cubic Ir₃CeB (Pm3̄m, #221), biaxially strained by -2.4% in the (001) plane; DFT-PBEsol; density 16.50 g/cm³; mean distance to the nearest neighbour 2.250 Å; shortest distance from B to its first shell of neighbours 2.060 Å; longest distance from B to its first shell of neighbours 2.157 Å; strain normal to the (001) plane 2.188 %
high quartz (SiO₂); HSE06@PBE; calculated band gap 7.53 eV; vs experiment: SiO2 (amorphous, fused silica): band gap = 8.9 eV